Calculated properties

formula  space group  method  remark  E$_f$ [eV per atom]  observed
U2RhCd8  P4/mmm  r²SCAN  doubtful: it includes the strain energy of another functional's geometry  0.19  -
trigonal B5 Ga1 P6  P3m1  SevenNet-l3i5 (machine-learned potential)  -  -0.30  -
tetragonal C4 V3 W1  P4/mmm  GGA-PBEsol  -  -0.37  -
rhombohedral Cd1 S1 Se1 Sr1  R3m  HSE  -  -1.41  -
Cu7Pd2  P-31m  PET-OMat-S (machine-learned potential)  -  -0.05  -
monoclinic Al6 As2 Bi1 N3  Cm  GGA-PBEsol  -  -0.52  -
C18H4F4N4S4  P-1  rVV10  -  -0.18  -
hexagonal Ni3 Pd1 Si2  P-6m2  PET-OMat-S (machine-learned potential)  -  -0.41  -
tetragonal ordered Ga$_{0.2}$Al$_{0.8}$P$_{0.4}$As$_{0.6}$  I-4m2  PBEsol+D3(BJ)  -  -0.40  -
orthorhombic Pd2 Sb1 Sc1  Immm  PET-OMat-S (machine-learned potential)  -  -0.82  -
rhombohedral ordered Mg$_{0.4}$Zn$_{0.6}$S$_{0.4}$Te$_{0.6}$  R3m  TM  doubtful: it includes the strain energy of another functional's geometry  -0.68  -
trigonal Bi4 Mg5 Sr1  P-3m1  DFT-LDA  doubtful: it includes the strain energy of another functional's geometry  -0.46  -
orthorhombic La1 Ni1  Cmcm  MACE-MPA-0 (machine-learned potential)  -  -0.34  formation enthalpy = -49.6 kJ/mol, or -0.257 eV/atom (CrB type)
Pb4BiSbBr2  P2/m  HSE  doubtful: it includes the strain energy of another functional's geometry  -0.38  -
hexagonal Ag1 Al2 In1 O4  P-6m2  N12  -  -2.04  -
orthorhombic Pb1 Se3 Sn1  Amm2  r²SCAN  doubtful: the cells may differ in a second way, such as a distortion that only some of them made, so their differences needn't come from the stated change  -0.30  -